Simulation summary

Task: estimate the HSE06 result for Zn$_{3}$WO$_{6}$ (R3).
Answer: theoretical least direct gap 4.15 eV and theoretical band gap with spin-orbit coupling 4.04 eV

Task: estimate the r2SCAN result for a (001)-oriented ZnRhF$_{7}$ surface (Imma).
Answer: semilocal ionisation energy 8.92 eV and semilocal electron affinity 8.46 eV

Task: estimate the r2SCAN result for Sc$_{4}$RuRhPb$_{2}$ (P4/mmm).
Answer: formation energy -0.65 eV/atom

Q: What does r2SCAN give for a (001)-oriented Sr$_{3}$Ru$_{8}$O$_{16}$ surface (P$\bar{1}$)?
A: The work function is 1.84 eV.

Task: estimate the G0W0 with spin-orbit coupling result for Sc$_{7}$Ga(AsO$_{4}$)$_{8}$ (I$\bar{4}$2m).
Answer: theoretical band gap 6.25 eV

Q: What does r²SCAN+rVV10 give for Sr$_{2}$IrSi (Amm2)?
A: The magnetic moment is 0.00 μB/atom.

Q: What does r2SCAN give for a (111)-oriented RuIr$_{3}$Sn$_{8}$ surface (Pm$\bar{3}$m)?
A: The surface energy is 0.84 J/m2.

Q: What does r2SCAN give for a neutral vacancy on the Cu sublattice in Zr$_{3}$Pt$_{2}$CuIn$_{2}$Sb (I$\bar{4}$m2)?
A: The change of the net moment by a vacancy is 0.00 μB.